DFT results

compound, symmetry, functional, mean distance between the K site and its first-shell neighbors [Å]
Ag1 K2 Li1 O4 Th1, No. 8, HSE, 2.682
Cl5 Fr2 K3, No. 12, HSE, 3.139
Au3 F2 H4 K3, No. 8, GGA-PBEsol, 2.746